ordered Sc0.5Al0.5N (11-20) surface (#156), film thickness 5.0 Å by PET-OMAD-S (machine-learned potential) -> surface energy γ 1.66 J m⁻²
h-MgO (11-20) surface (#194), film thickness 10.5 Å by DFT (PBEsol) -> surface energy γ 1.24 J m⁻² [experiment: MgO (phase not stated): surface energy 1.2 J/m² (single crystal, effective cleavage initiation energy, approximate mean, precracked and tested at 77 K, double-cantilever beam cleavage)]